Simulation summary

| Compound | Space group | Functional | Result |
|---|---|---|---|
| La2SbTe3 | #129 | r2SCAN+rVV10 | energy of formation -1.6 eV per atom |
| Mn5B2P | #140 | DFT (r2SCAN) | energy of formation -0.4 eV per atom |
| Mg3Pt4In | #139 | DFT (r2SCAN) | width of hyperbolic range 0.00 eV; mean interband ε2 from 800 to 2500 nm 21 |
| Li8CeS6 | #148 | DFT (r2SCAN) | distance to the next valence band 0.00 eV |
| C8H18N4O4 | P21/c | r2SCAN+rVV10 | electron density of states mass 6.1 m_e; effective density of conduction states at 300 K 3.8e+20 per cm³; distance to the next conduction band 0.01 eV; hole mass 9.9 m_e; hole density of states mass 12 m_e; effective density of valence states at 300 K 1.1e+21 per cm³ |
| SrAu6Ge3 | #146 | DFT (r2SCAN) | mean Bader charge (Sr) 1.48 e; mean Bader charge (Au) -0.48 e; mean Bader charge (Ge) 0.46 e |
| Y4TeSe5 | #12 | r2SCAN + spin-orbit coupling | valence spin splitting 0.00 meV; valence spin splitting coefficient α 0.00 eV Å; conduction spin splitting 0.00 meV; conduction spin splitting coefficient α 0.00 eV Å |
| Sc2RhSi3 | P63/mmc | DFT (r2SCAN) | mean Bader basin volume (Sc) 11.0 Å³; mean Bader basin volume (Rh) 22.6 Å³; mean Bader basin volume (Si) 18.6 Å³ |
| PaPu2O8 | #1 | hybrid DFT (HSE06) | theoretical band gap 2.4 eV |
| K4As3 | #63 | r2SCAN+rVV10 | electron mass (along a) 0.28 m_e; electron mass (along c) 1.4 m_e; electron mass (along b) 15 m_e |
| β-cobalt tetraborate | - | r2SCAN+U shifted to the HSE06 gap | refractive index at long wavelengths 1.75; electronic permittivity 3.05; refractive index at 589 nm 1.76; birefringence at long wavelengths 0.024; birefringence at 589 nm 0.026; Abbe number 82 |
| CaRuGa2 | #62 | DFT (r2SCAN) | resistivity times mean free path along worst axis 41.5 ×10⁻¹⁶ Ω m² |
| C24H48N2O2 | #2 | r2SCAN+rVV10 | volume 7 Å³ per atom |
| Co3ZnIn2 | #123 | DFT (r2SCAN) | nearest neighbours (Co–Zn) 2.56 Å; nearest neighbours (Co–In) 2.69 Å |
| MgZrCu4 | #216 | DFT (r2SCAN) | nearest neighbours (Cu–Cu) 2.47 Å; nearest neighbours (Mg–Cu) 2.90 Å; nearest neighbours (Zr–Cu) 2.90 Å |
| Ca2MgPd4Ga3 | #115 | DFT (r2SCAN) | mean Bader basin volume (Ca) 14.1 Å³; mean Bader basin volume (Mg) 6.4 Å³; mean Bader basin volume (Pd) 25.1 Å³; mean Bader basin volume (Ga) 18.3 Å³ |
| Pd2Au5Ga | Pbam | DFT (r2SCAN) | absorption of a small sphere in water (400 to 700 nm) 22 μm²/μm³; absorption of a small sphere in water (700 to 1350 nm) 4.0 μm²/μm³ |
| Y6C2S | #12 | DFT (r2SCAN) | electrons per atom (filled shells, Y 4d) 1.9; band centre from the Fermi level (filled shells, Y 4d) -1.94 eV; electrons per atom (filled shells, C 2p) 3.4; band centre from the Fermi level (filled shells, C 2p) -2.20 eV; electrons per atom (filled shells, S 3p) 4.6; band centre from the Fermi level (filled shells, S 3p) -5.24 eV |
| CuAl2Cl8 | P21/c | r2SCAN+U+rVV10 | theoretical band gap 1.5 eV |
| Y2PtGa10 | #139 | DFT (r2SCAN) | states at Fermi level with spin-orbit coupling 0.21 per eV per atom |
| Y2AuC | #194 | DFT (r2SCAN) | nearest neighbours (Y–C) 2.52 Å; nearest neighbours (Y–Au) 3.02 Å |
| Ti3TeS8 | #166 | r2SCAN + spin-orbit coupling | valence spin splitting 0.00 meV; valence spin splitting coefficient α 0.00 eV Å; conduction spin splitting 0.00 meV; conduction spin splitting coefficient α 0.00 eV Å |
| KC2N3 (potassium dicyanamide) | #14 | r2SCAN + spin-orbit coupling | valence spin splitting 0.00 meV; valence spin splitting coefficient α 0.00 eV Å; conduction spin splitting 0.00 meV; conduction spin splitting coefficient α 0.00 eV Å |
| C3H5CuN4S | #14 | r2SCAN+rVV10 | quadrupole coupling size (S) 35.3 MHz; highest NQR line (S) 19.5 MHz |
| C5H11Cl3GaN | #2 | r2SCAN+rVV10 | mean Bader basin volume (N) 10.1 Å³; mean Bader basin volume (H) 6.6 Å³; mean Bader basin volume (Ga) 10.5 Å³; mean Bader basin volume (C) 8.2 Å³; mean Bader basin volume (Cl) 33.7 Å³ |
| Sr3Au3Zn8 | #12 | DFT (r2SCAN) | energy of formation -0.4 eV per atom |
| Co2NiIrAl4 | #166 | DFT (r2SCAN) | log moment slope with log volume 1.61; hydrostatic bulk modulus 183 GPa |
| TlSnS3 | #2 | r2SCAN+rVV10 | hole mass (at 19° from c) 0.66 m_e; hole mass (at 14° from the normal to the ac plane) 2.2 m_e; hole mass (at 24° from the normal to the bc plane) 4.4 m_e |
| Ni12CuGe3 | #123 | DFT (r2SCAN) | states at the Fermi level per eV per atom of its element (Ni 3d) 0.87; states at the Fermi level per eV per atom of its element (Cu 3d) 0.40; states at the Fermi level per eV per atom of its element (Ge 4s) 0.072; states at the Fermi level per eV per atom of its element (Ge 4p) 0.15 |
| ZrTe2Br2 | C2/m | r2SCAN+rVV10 shifted to the HSE06 gap | theoretical onset above band gap 0.74 eV; onset of direct absorption at 10 per μm 2.05 eV; efficiency of an ideal solar cell 0.5 μm thick by direct absorption 13.5 % |
| FeC6N2H4Br2 | #26 | r2SCAN+rVV10 | field gradient Vzz (Fe) 19.7 ×10²¹ V/m²; field gradient's asymmetry (Fe) 0.45 |
| In4AsSe3 | #139 | r2SCAN+rVV10 | absorption of a small sphere in water (400 to 700 nm) 12 μm²/μm³; absorption of a small sphere in water (700 to 1350 nm) 16 μm²/μm³ |